amorphous SiO2 with 4.1 OH per nm², reaction O-H* + Hf(NMe2)4 → O-Hf(NMe2)3* + HNMe2 (Hf(NMe2)4 = tetrakis(dimethylamido)hafnium) at a full inhibitor layer of (dimethylamino)dimethyl(octyl)silane (bound by SiMe2(nOct)(NMe2) + H* → SiC10H23* + C2H7N; 2.8 per nm²), less one molecule per cell,, 1.45 nm² cell
functional: optB88-vdW//r2SCAN+rVV10
remark: not checked against measurements; one patch of a glass that a learned potential made; the reference layer relaxed to a lower form; the slab has a lower form
transition-state energy (relative to the separated reactants): -0.49 eV
activation barrier (from the adsorbed state): 0.66 eV
reaction energy (from the separated reactants to the adsorbed products): -1.57 eV
reaction energy (from the separated reactants to the separated products): -1.03 eV

amorphous HfO2 with 6.7 OH per nm², reaction [C2H3O2]* + HfCp(OMe)3 → OMe* + [C2H3O2]Hf(C5H5)(OMe)2* (HfCp(OMe)3 = (cyclopentadienyl)trimethoxohafnium) at a full inhibitor layer of acetic acid (bound by AcOH + OH* → C2H3O2* + H2O; 6.7 per nm²), less one molecule per cell,, 1.19 nm² cell
functional: optB88-vdW//r2SCAN+rVV10
remark: not checked against measurements; a higher saddle may lie on the way; an unconfirmed saddle; one patch of a glass that a learned potential made
transition-state energy (relative to the separated reactants): 0.19 eV
activation barrier (from the adsorbed state): 1.16 eV

bare Ru(0001), reaction [C4H6O2]H* + RuO4 → [C4H6O2]ORuO2(OH)* at a full inhibitor layer of butanoic acid (bound by nPrCOOH → C4H7O2* + ½ H2; 6.3 per nm²), 1.57 nm² cell
functional: rev-vdW-DF2//r2SCAN+rVV10
remark: not checked against measurements; an unconfirmed saddle
transition-state energy (relative to the separated reactants): 0.64 eV

bare Cu(100), reaction Ru(EtCp)2 → C14H17Ru* + H* (by C-H scission; Ru(EtCp)2 = bis(ethylcyclopentadienyl)ruthenium), 1.01 nm² cell
functional: rev-vdW-DF2//r2SCAN+rVV10
remark: r2SCAN+rVV10 missed its lab check on barriers
transition-state energy (relative to the separated reactants): 0.29 eV

Cl/Si₀.₅Ge₀.₅(100)-(2×1) (two Cl per dimer, one on each atom), reaction Cl* + PH2(tBu) → H* + PH(tBu)Cl (PH2(tBu) = (tert-butyl)phosphine), in-plane cell area 1.22 nm²
functional: optB88-vdW//r2SCAN+rVV10
remark: r2SCAN+rVV10 missed its lab check on barriers; a lower path may exist; one random arrangement of the alloy
transition-state energy (relative to the separated reactants): 1.52 eV

amorphous Al₂O₃ with 7.2 OH per 100 Å² of surface, reaction O-H* + MoO2(acac)2 → O-MoO2(acac)* + Hacac (MoO2(acac)2 = bis(acetylacetonato)dioxomolybdenum) at a full inhibitor layer of acetylacetone (enol) (bound by Hacac + OH* → C5H7O2* + H2O; 3.6 per nm²), less one molecule per cell,, in-plane cell area 1.11 nm²
functional: r2SCAN+rVV10
remark: not checked against measurements; one patch of a glass that a learned potential made; the inhibitors move aside, over an unknown barrier; the slab has a lower form; the top may be a constrained point on the way into the layer
transition-state energy (relative to the separated reactants): 0.04 eV

TiN(111), with a full layer of O in the places of the next N, and H on one O in three, carrying the product of O-H* + Ru(dmbd)(CO)3 → O-Ru(CO)3(dmbd·H)*, reaction Ru(CO)3(dmbd·H)* + H2 → Ru(CO)2(dmbd·H)(H2)* + CO, in-plane cell area 0.93 nm²
functional: rev-vdW-DF2//r2SCAN+rVV10
remark: not checked against measurements
transition-state energy (relative to the separated reactants): 0.46 eV
reaction energy (from the separated reactants to the separated products): 0.66 eV

(0001) surface of wurtzite CoO bearing 5.7 bridging OH groups per square nanometre, representing cobalt native oxide, reaction O-[C6H11]* + Ru(EtCp)2 → O-Ru(EtCp)* + [C6H11]EtCp (Ru(EtCp)2 = bis(ethylcyclopentadienyl)ruthenium) at a full inhibitor layer of 3-hexyne (bound by hexyne + H* → C6H11*; 2.8 per nm²), in-plane cell area 1.40 nm²
functional: HSE06-D3(BJ)//r2SCAN+rVV10
remark: not checked against measurements; from a constrained structure, not a true saddle
transition-state energy (relative to the separated reactants): 6.33 eV
activation barrier (from the adsorbed state): 6.99 eV